Crystal & Case & Functional & Remark & Result \\
\hline
GeAsSe(001) (Pnna) contacted by HfN(100) (Fm-3m) & - & r2SCAN+rVV10 with HSE06 band edges & this method failed a lab check: a barrier's change between two metals on one substrate & electron barrier 0.92 eV; hole barrier 1.36 eV \\
Cr$_{3}$Si/InGaP$_{2}$(001) stack & - & r2SCAN with HSE06 band edges & this method failed a lab check: a barrier's change between two contacts on one III–V crystal; this method failed a lab check: a barrier's change between two nitrides or other such compounds on Si or Ge & electron barrier 0.94 eV; hole barrier 0.79 eV \\
Na$_{2}$PtO$_{2}$(010) (Immm) contacted by CoSi$_{2}$(111) (Fm-3m) & - & r2SCAN+rVV10 with HSE06 band edges & this method failed a lab check: a barrier's change between two metals on one substrate & electron barrier 1.45 eV; hole barrier 1.74 eV \\
Zr$_{5}$Ge$_{3}$/Ga$_{2}$AsP(001) stack & - & r2SCAN with HSE06 band edges & this method failed its lab check & electron barrier 0.95 eV; hole barrier 0.86 eV \\
ZrSi$_{2}$/Si(110) stack, with P segregation & - & r2SCAN with HSE06 band edges & this method failed its lab check & electron barrier 0.40 eV; hole barrier 0.71 eV \\
Y/ZnS(110) stack & - & r2SCAN with HSE06 band edges & this method failed a lab check: a barrier's change between two contacts on one III–V crystal; this method failed a lab check: a barrier's change between two nitrides or other such compounds on Si or Ge & electron barrier 1.10 eV; hole barrier 2.26 eV \\
α-In$_{2}$Se$_{3}$ monolayer (tetrahedral In down)/CuZn(110) interface & - & r2SCAN+rVV10 with HSE06 band edges & this method failed a lab check: a barrier's change between two contacts, against spectra & electron barrier 0.292 eV; hole barrier 1.245 eV \\
WSi$_{2}$/O-terminated diamond(111) stack & - & r2SCAN with HSE06 band edges & this method failed its lab check & electron barrier 2.47 eV; hole barrier 2.83 eV \\
PtSi/Si(111) stack, with Ca segregation & - & r2SCAN with HSE06 band edges & this method failed its lab check & electron barrier 0.57 eV; hole barrier 0.54 eV \\
HfRu/H-terminated diamond(100) stack & - & r2SCAN with HSE06 band edges & this method failed its lab check & electron barrier 3.84 eV; hole barrier 1.45 eV \\
a-Ho$_{0.9}$Ca$_{0.1}$O$_{1.45}$/GaN heterojunction & - & r2SCAN with hybrid band edges & a learned potential made the glass; this method failed a lab check: barrier for electrons; 4f levels left out & electron barrier 1.391 eV \\
Ti$_{2}$AlN/SiGe(100) stack & - & r2SCAN with HSE06 band edges & this method failed its lab check & electron barrier 0.61 eV; hole barrier 0.43 eV \\
amorphous Ta0.6Y0.4O2.1 on monolayer MoTe2 & - & r2SCAN with hybrid band edges & a learned potential made the glass; this method failed its lab check & electron barrier 1.229 eV; hole barrier 3.156 eV \\
substitutional Sb on the Si site at the MoSi$_{2}$(001)/Si(110) interface & 1.59 × 10¹⁴ atoms per square centimeter & HSE06 & an idealized interface; the same calculation in r2SCAN failed its lab check & electron barrier 0.52 eV; hole barrier 0.63 eV \\
MoAl$_{5}$/4H-SiC(000-1) stack & - & r2SCAN with HSE06 band edges & this method failed its lab check & electron barrier 2.15 eV; hole barrier 0.99 eV \\
Sr$_{3}$P$_{4}$(010) (Fdd2) contacted by ScRh$_{3}$(110) (Pm-3m) & - & r2SCAN+rVV10 with HSE06 band edges & this method failed a lab check: a barrier's change between two metals on one substrate & electron barrier 0.54 eV; hole barrier 0.96 eV \\
TiGa3 on GaN(10-10) & - & r2SCAN with HSE06 band edges & this method failed its lab check & electron barrier 0.62 eV; hole barrier 2.53 eV \\
NiAs2 on 4H-SiC(0001) & - & r2SCAN with HSE06 band edges & this method failed its lab check & electron barrier 1.38 eV; hole barrier 1.76 eV \\
RhGa/GaAs(100) stack & - & r2SCAN with HSE06 band edges & this method failed its lab check & electron barrier 0.59 eV; hole barrier 0.63 eV \\
HfSi$_{2}$(010)/Si(001) contact & - & r²SCAN & an idealized interface; this method failed its lab check & electron barrier 0.15 eV; hole barrier 0.63 eV \\
a-Nb$_{0.7}$Zr$_{0.3}$O$_{2.35}$/InGaAs$_{2}$ heterojunction & - & r2SCAN with hybrid band edges & a learned potential made the glass; this method failed its lab check & electron barrier 1.512 eV; hole barrier 3.283 eV \\
SrP(10-10) (P-62m) contacted by Ag(110) (Fm-3m) & - & r2SCAN+rVV10 with HSE06 band edges & this method failed a lab check: a barrier's change between two metals on one substrate & electron barrier 0.74 eV; hole barrier 0.40 eV \\
TiS$_{2}$(0001) (P-3m1) contacted by ZrMo$_{2}$(111) (Fd-3m) & - & r2SCAN+rVV10 with HSE06 band edges & this method failed a lab check: a barrier's change between two metals on one substrate & electron barrier 0.25 eV; hole barrier 0.36 eV \\
4H SiC(0001)A contacted by Ta$_{2}$GaC(0001) (P6$_{3}$/mmc) & - & r2SCAN+rVV10 with HSE06 band edges & this method failed a lab check: a barrier's change between two metals on one substrate & electron barrier 1.68 eV; hole barrier 1.47 eV \\